CaScIn4O8 (R3m) by r2SCAN => shear modulus 42.0 GPa, Young's modulus 114 GPa, negative ratio of transverse to axial strain 0.36, volumetric mass density 5.67 g/cm^3, bulk modulus 139 GPa, universal anisotropy factor A_U 0.39
NaMnO4 (sodium permanganate) (P21/c, monoclinic) by r2SCAN => bulk/shear modulus ratio 2.02, compressional wave velocity 3.68 km/s, shear sound velocity 2.01 km/s, average speed of sound 2.24 km/s, Θ_D 277 K, minimal lattice thermal conductivity (k_min) 0.74 W m-1 K-1
La6CoIr2Pt (R3, rhombohedral) by r2SCAN => orbital-resolved DOS at E_F for La 5d (eV⁻¹ per La atom) 0.65, orbital-resolved DOS at E_F for La 4f (eV⁻¹ per La atom) 0.073, orbital-resolved DOS at E_F for Co 3d (eV⁻¹ per Co atom) 0.38, orbital-resolved DOS at E_F for Ir 5d (eV⁻¹ per Ir atom) 0.15, orbital-resolved DOS at E_F for Pt 5d (eV⁻¹ per Pt atom) 0.10
SmNiSi3 (Cmmm) by r2SCAN => interband ε_2 averaged over 800–2500 nm 22
BaCu2GeS4 (I-42m, tetragonal) by r2SCAN => zz component of the Ba electric-field-gradient tensor in its principal axis system 2.12 ×10²¹ V/m², asymmetry parameter η of the Ba EFG tensor 0.00, abs(C_Q) for Ba 12.1 MHz, highest ν_NQR(Ba) 6.04 MHz, zz component of the Cu electric-field-gradient tensor in its principal axis system 5.02 ×10²¹ V/m², asymmetry parameter η of the Cu EFG tensor 0.00
Ag2AuPSe4 (I-4, tetragonal) by r2SCAN+rVV10 => calculated energy band gap 0.24 eV
C18H20Cu2I2N2O4S2 (P-1, triclinic) by r2SCAN+rVV10 => zz component of the I electric-field-gradient tensor in its principal axis system 24.0 ×10²¹ V/m², asymmetry parameter η of the I EFG tensor 0.99, abs(C_Q) for I 400 MHz, highest ν_NQR(I) 106 MHz
ScWMo (Imma, orthorhombic) by r2SCAN => real dielectric function ε_1(633 nm) 0.67, imaginary part of the relative permittivity at 633 nm 36
AcZnI (P-3m1, trigonal) by r2SCAN+rVV10 => density of states at the Fermi energy including spin-orbit interaction 0.18 per eV per atom
Rh5Ga2As (Pbam, orthorhombic) by r2SCAN => stiffness coefficient c11 237 GPa, stiffness coefficient c12 146 GPa, stiffness coefficient c13 182 GPa, stiffness coefficient c22 290 GPa, stiffness coefficient c23 174 GPa, stiffness coefficient c33 340 GPa
NaLiSn2S4 (Fmm2, orthorhombic) by r2SCAN => reflectance at a wavelength of 450 nm 21 %, reflectance at a wavelength of 550 nm 28 %, reflectance at a wavelength of 633 nm 33 %, reflectance at a wavelength of 650 nm 34 %
Sr2Pd4GeSi3 (P-4m2, tetragonal) by r2SCAN => abs(C_Q) for Ge 51.8 MHz, highest ν_NQR(Ge) 8.64 MHz
V-phase Mg2Cu6Al5 by r2SCAN => reflectance at a wavelength of 450 nm 69 %, reflectance at a wavelength of 550 nm 64 %, reflectance at a wavelength of 633 nm 59 %, reflectance at a wavelength of 650 nm 59 %
YCuZn (Pnma, orthorhombic) by r2SCAN => volume per atom 18.5 Å³/atom
Na2In3Ge (Cm) by r2SCAN => interband part of Im ε(ω) at a photon energy of 0.5 eV 18, interband part of Im ε(ω) at a photon energy of 0.75 eV 13, interband part of Im ε(ω) at a photon energy of 1 eV 17, interband part of Im ε(ω) at a photon energy of 1.25 eV 19, interband part of Im ε(ω) at a photon energy of 1.5 eV 18, interband part of Im ε(ω) at a photon energy of 2 eV 24
Sc2TiSe4 (C2/m) by r2SCAN => hole mass along the b-axis 1.0 m0, hole effective mass m_h* at 6° from [100] 1.2 m0, hole effective mass at 6° from the normal to the ab plane 2.5 m0